Calculated properties

crystal & space group & method & remark & result \\
\hline
Mo(100) on top of Lu2O3(100) & - & r2SCAN+rVV10 with HSE06 band edges & this method failed a lab check: a barrier's change between two metals on one substrate & Φ_Bn 1.45 eV; Φ_Bp 4.26 eV \\
NaScO2(10-14)/Rb2O(110) interface & - & r2SCAN+rVV10 & - & ideal work of separation 0.721 J m-2; shortest distance across the interface 2.12 Å; interface dipole barrier 2.56 eV \\
NaBiO3(0001)/WSe2(0001) stack & - & r2SCAN+rVV10 with HSE06 band edges & - & valence band discontinuity ΔE_v (positive if higher in NaBiO3) -2.44 eV; conduction band discontinuity ΔE_c (positive if higher in NaBiO3) -1.22 eV \\
Mn6NiGaN2 & Fm-3m & r²SCAN & - & lattice mismatch strain with Ni(111) for the best simple match that retains symmetry 11.4 % \\
PbClF(001)/Ge(100) interface, lattice match 3 & - & r2SCAN+rVV10 & - & ideal work of separation 0.412 J m-2; shortest distance across the interface 2.54 Å; interface dipole barrier 0.264 eV \\
Mo5Si3(110)/RbLaS2(10-11) interface & - & r2SCAN+rVV10 & this method failed a lab check: work of separation & ideal work of separation 1.27 J m-2 \\
Fd-3m Gd2Ti2O7(100) on Fd-3m ZnAl2S4(100), fit 2 & - & r2SCAN+rVV10 & - & ideal work of separation 1.47 J m-2; shortest distance across the interface 1.79 Å; interface dipole barrier -2.92 eV \\
1T'-MoTe2(001) on top of triclinic HfZrO4(110) [baddeleyite (110)] & - & r2SCAN+rVV10 with HSE06 band edges & this method failed a lab check: a barrier's change between two metals on one substrate & Φ_Bn 3.29 eV; Φ_Bp 2.08 eV \\
HfSiO4(101)/GaAs(110) stack & - & r2SCAN+rVV10 with HSE06 band edges & - & valence band discontinuity ΔE_v (positive if higher in HfSiO4) -2.61 eV; conduction band discontinuity ΔE_c (positive if higher in HfSiO4) 3.37 eV \\
Zr3GeO8(101)/BaSiN2(010) interface & - & r2SCAN+rVV10 & - & ideal work of separation 0.881 J m-2; shortest distance across the interface 2.30 Å; interface dipole barrier 1.98 eV \\
ZnCl2(010)/Si(100) interface & - & r2SCAN+rVV10 & - & shortest distance across the interface 2.10 Å; interface dipole barrier 0.433 eV \\
R-3c AlF3(01-12) on R3m InGaZnO4(11-20) & - & r2SCAN+rVV10 with HSE06 band edges & - & valence band discontinuity ΔE_v (positive if higher in AlF3) -4.06 eV; conduction band discontinuity ΔE_c (positive if higher in AlF3) 3.70 eV \\